gaseous WCl5(NHtBu), name: (tert-butylamido)pentachlorotungsten by ωB97M-V//ωB97X-D3(BJ) -> negative-ion energy change on relaxing from the neutral's geometry -0.27 eV
Si–N bond cleavage by aqueous HF2⁻ in the silicon nitride cluster model Si(NH2)2(OH)-NHSiH3, 6 additional explicit water molecules, 1 M etchant, associative mechanism by r2SCAN-D4/SMD//B3LYP-D4 (remark: this method missed its lab check; probably overstates the barrier, as another protonated group would leave first; a lower path may exist; ωB97M-V's Si-N barriers are far below those from measured etch rates) -> free energy of activation ΔG_act (25 °C, max. rise from reactants or any prior minimum) 51.4 kJ/mol, log10 of the Eyring rate constant per bond (s⁻¹) at 25 °C and 1 M etchant 3.8